First-principles data

Crystal & Space group & Case & Method & Remark & Result \\
\hline
AsNbO4 & Pc & P substituting for O (site 3 of 4), 1 in 16 & optB88-vdW & - & net spin moment of the cell 1 μB; largest spin moment on one atom 0.654 μB \\
hexagonal Au$_2$Bi$_3$ & P6$_3$/mmc & neutral bismuth vacancy (6-fold site), calculated in a cell of 30 atoms & WC & - & density of states within about 0.4 eV of the Fermi level 0.437 states/eV per atom \\
trigonal CdHgSSe & P3m1 & - & r2SCAN & - & calculated gap between filled and empty levels 0.035 eV \\
(100) monoclinic InGa$_2$As$_3$ surface & C2 & 12.3 Å thin film & SG4 & - & electron affinity 3.95 eV \\
orthorhombic BaCu$_4$Se$_3$ & Cmcm & chlorine substitutional on selenium (6-fold site), substitution level 1/12 & N12 & doubtful: it includes the strain energy of another functional's geometry & substitution energy 0.61 eV \\
(100) D022 VPd$_3$ surface & I4/mmm & 7.6 Å thin film & v2-sregTM & not the ground state & density of states within about 0.2 eV of the Fermi level 0.902 states/eV per atom; spin polarisation near the Fermi level 37.97 %; largest spin moment on one atom 1.480 μB \\
monoclinic W$_2$AlInO$_8$ & C2/c & - & PBEsol & - & formation energy -2.15 eV/atom \\
tetragonal EuRu$_2$P$_2$ & I4/mmm & neutral europium vacancy, calculated in a cell of 25 atoms & HSE06 & - & density of states within about 0.4 eV of the Fermi level 0.296 states/eV per atom; spin polarisation near the Fermi level 12.93 %; net spin moment of the cell 27.8 μB; largest spin moment on one atom 6.888 μB \\
monoclinic Ag$_9$Ga$_2$Sn$_{16}$ & Cm & dopants on nearby sites & PET-OMAD-S (machine-learned potential) & doubtful: it relaxed to a cell whose proportions differ from the given one's by over 8% & interaction energy of the pair (negative for attraction) 0.000 eV \\
orthorhombic TiMoGe$_2$Si$_2$ & F222 & - & PET-OMAD-S (machine-learned potential) & - & shear modulus (Hill average) 105.3 GPa; Young's modulus (Hill average) 257.3 GPa; Poisson's ratio (Hill average) 0.222; longitudinal speed of sound in a polycrystal 6.636 km/s; transverse speed of sound in a polycrystal 3.967 km/s; elastic Debye temperature 538.7 K \\
hexagonal Fe$_6$GeGa & P$\bar{6}$m2 & - & SevenNet-0 (machine-learned potential) & - & volume 12.0 Å³/atom \\
(010) monoclinic PtNiCu$_6$ surface & C2/m & 7.3 Å thin film & r2SCAN & - & mean distance to the nearest neighbour 2.465 Å; distance between the film's outermost nuclei 5.507 Å; shortest distance between two atoms 2.423 Å \\
ZnAlNO & Pca21 & C substituting for N, 1 in 8 & r2SCAN+D3(BJ) & - & net spin moment of the cell 1 μB; largest spin moment on one atom 0.448 μB \\
orthorhombic Hf$_2$Zr$_3$Al & Amm2 & - & PET-OMAD-S (machine-learned potential) & - & volume 21.0 Å³/atom \\
Tl2PtCl6 & Fm-3m & Br substituting for Cl, 1 in 24 & HSE06 & - & calculated widest gap near the Fermi level 2.915 eV; calculated gap between filled and empty levels 2.915 eV \\
triclinic Pd$_4$NiPt & P1 & - & PBEsol & doubtful: the cell and its end members may not have kept one structure & energy of mixing from Pd2Ni and Pd2Pt in the C2/m structure 23.15 meV/atom \\
PdNi3Ga3Al & R3 & neutral Ni-on-Al antisite, 32-atom cell & LDA & - & density of states within about 0.4 eV of the Fermi level 0.502 states/eV per atom \\
tetragonal Mg$_2$Au$_2$Ag & P4/mbm & - & r2SCAN & - & volume 18.4 Å³/atom \\
Ba3FeRuO8 & R3m & - & HSE06 & - & calculated band gap 0.00 eV \\
monoclinic Na$_2$AcYS$_4$ & P2/m & chlorine substitutional on sulfur (next to 2 Ac, 3 Na and 1 Y), substitution level 1/16 & HSE06 & - & calculated widest gap near the Fermi level 3.281 eV; calculated gap between filled and empty levels 0.000 eV \\
rhombohedral PtAg$_3$ & R$\bar{3}$m & - & HSE06 & doubtful: it includes the strain energy of another functional's geometry & formation energy -0.04 eV/atom \\
tetragonal Sr$_2$MnGe$_2$OS$_6$ & P$\bar{4}$2$_1$m & chlorine substitutional on oxygen, substitution level 1/4 & r2SCAN & not the ground state & net spin moment of the cell 19 μB; largest spin moment on one atom 4.278 μB \\
monoclinic CoBiS$_2$ & C2/m & - & PBEsol+DMFT & - & largest lasting moment of a d shell in the paramagnet 0.047 μB; largest instantaneous moment of a d shell 1.277 μB; mass enhancement of the quasiparticles 1.089 \\
rhombohedral TiBi$_2$FeO$_6$ & R3 & - & r2SCAN & - & largest spin moment on one atom 3.496 μB \\
monoclinic CdBiS$_2$Cl & C2/m & tellurium substitutional on chlorine, substitution level 1/6 & r2SCAN+D3(BJ)-ATM & - & net spin moment of the cell 1 μB; largest spin moment on one atom 0.553 μB \\
(110) tetragonal ScRh$_4$ surface & I4/m & 12.9 Å thin film & r2SCAN & - & density of states within about 0.2 eV of the Fermi level 1.236 states/eV per atom \\
trigonal W$_2$V$_2$S$_5$Se$_3$ & P3m1 & - & MS-PBEl & doubtful: it includes the strain energy of another functional's geometry & formation energy -0.69 eV/atom \\
CdVO3 & Pnma & (100) surface, 14.3 Å film & HSE06 & - & calculated band gap 2.49 eV \\
orthorhombic Rb$_2$SnAs$_2$ & Ibam & phosphorus substitutional on arsenic, substitution level 1/12 & PBEsol & - & substitution energy 0.12 eV \\
(110) tetragonal HfTi$_3$Pd$_2$ surface & P4mm & 8.8 Å thin film & r2SCAN & - & density of states within about 0.2 eV of the Fermi level 1.087 states/eV per atom \\
GeHfO3 & R3m & (11-20) surface, 11.5 Å film & WC & - & ionization energy 5.56 eV \\
FeSb2O6 & P42/mnm & (100) surface, 7.0 Å film & N12 & - & net magnetic moment 0.46 μB/atom \\